Task: estimate the r2SCAN result for BaCu<sub>2</sub>GeSe<sub>4</sub> (space group P3<sub>1</sub>21, no. 152).
Answer: net magnetic moment 0.00 μB/atom

Task: estimate the r2SCAN result for Ti<sub>3</sub>ZnN (space group Cmcm, no. 63).
Answer: net magnetic moment 0.00 μB/atom

Q: What does r2SCAN give for HfTiSi<sub>4</sub> (space group Amm2, no. 38)?
A: The net magnetic moment is 0.00 μB/atom.

Task: estimate the HSE06 result for ScSbS3 (space group Pnma).
Answer: net magnetic moment 0.00 μB/atom